DFT results

Mo1 Te2, 2D sheet, two layers, parallel, Te over Mo | rev-vdW-DF2 (remark: doubtful) | ionization potential 5.09 eV